Simulation summary

When Vac_Ca–F_i in fluorite CaF2 is calculated with hybrid DFT (HSE06) (remark: v_Ca–F_i(-3) may not be converged), the binding energy (positive if they attract) (v_Ca(-2) + F_i(-1) → v_Ca–F_i(-3)) is -0.78 eV.

We ran hybrid DFT (HSE06) on Al_Hf–Y_Hf in ferroelectric orthorhombic HfO2 and found that its binding energy (positive if they attract) (Al_Hf(0) + Y_Hf(0) → Al_Hf–Y_Hf(0)) is 1.34 eV and its binding energy (positive if they attract) (Al_Hf(-1) + Y_Hf(-1) → Al_Hf–Y_Hf(-2)) is -0.01 eV.

When C_O–Hf_In in bixbyite In2O3 (Ia-3) is calculated with PBE0 (remark: C_O–Hf_In(+7) may not be converged; C_O(+6) may not be converged), the binding energy (positive if they attract) (C_O(+6) + Hf_In(+1) → C_O–Hf_In(+7)) is -2.38 eV.

When F_O–Ta_Hf in monoclinic HfZrO4 (Pc) (long-range-ordered alloy) is calculated with PBE0 (remark: some electrons of Ta_Hf(-3) may be the host's own), the binding energy (positive if they attract) (F_O(+1) + Ta_Hf(-3) → F_O–Ta_Hf(-2)) is 0.67 eV.

When C on O's site next to Zr on Si's site in alpha-quartz SiO2 (P3221) is calculated with PBE0 (remark: C_O–Zr_Si(-2) has rearranged away from the named sites), the binding energy (positive if they attract) (C_O(-2) + Zr_Si(0) → C_O–Zr_Si(-2)) is 1.26 eV.

When Li_i–O_i in diamond cubic Si is calculated with DFT (r2SCAN), the binding energy (positive if they attract) (Li_i(+1) + O_i(0) → Li_i–O_i(+1)) is 0.40 eV.

We ran DFT (r2SCAN) on W_In–Vac_Ga in monoclinic InGaZnO4 (P2/m) (long-range-ordered alloy) (remark: W_In–v_Ga can rearrange into a lower defect; v_Ga can rearrange into a lower defect) and found that its binding energy (positive if they attract) (W_In(+2) + v_Ga(-3) → W_In–v_Ga(-1)) is 2.22 eV.

We ran hybrid DFT (HSE06) on Cd_Ga–Li_Ga in wurtzite GaN (remark: the host may rearrange around Cd_Ga–Li_Ga(0)) and found that its binding energy (positive if they attract) (between neutral defects) is 1.05 eV.

We ran DFT (r2SCAN) on Hf on Si's site next to Mg on Si's site in beta-Si3N4 (P63/m) and found that its binding energy (positive if they attract) (Hf_Si(0) + Mg_Si(0) → Hf_Si–Mg_Si(0)) is -0.15 eV, its binding energy (positive if they attract) (Hf_Si(0) + Mg_Si(-1) → Hf_Si–Mg_Si(-1)) is 0.18 eV and its binding energy (positive if they attract) (Hf_Si(0) + Mg_Si(-2) → Hf_Si–Mg_Si(-2)) is 0.05 eV.

When As_Ga–Se_As in zincblende GaAs is calculated with DFT (r2SCAN), the binding energy (positive if they attract) (As_Ga(0) + Se_As(+1) → As_Ga–Se_As(+1)) is 0.54 eV.

We ran DFT (r2SCAN) on Hf on Al's site next to Ti on Al's site in wurtzite AlN (P63mc) and found that its binding energy (positive if they attract) (Hf_Al(+1) + Ti_Al(+1) → Hf_Al–Ti_Al(+2)) is -0.50 eV, its binding energy (positive if they attract) (Hf_Al(+1) + Ti_Al(0) → Hf_Al–Ti_Al(+1)) is 0.27 eV, its binding energy (positive if they attract) (Hf_Al(0) + Ti_Al(0) → Hf_Al–Ti_Al(0)) is 1.06 eV and its binding energy (positive if they attract) (Hf_Al(0) + Ti_Al(-1) → Hf_Al–Ti_Al(-1)) is 1.07 eV.

When Te on P's site next to a vacancy of P in zinc-blende GaP (F-43m) is calculated with hybrid DFT (HSE06) (remark: Te_P–v_P can rearrange into a lower defect; v_P can rearrange into a lower defect), the binding energy (positive if they attract) (Fermi level at the valence band's top) is -0.21 eV, the binding energy (positive if they attract) (Fermi level at mid-gap) is 0.77 eV and the binding energy (positive if they attract) (between neutral defects) is 2.08 eV.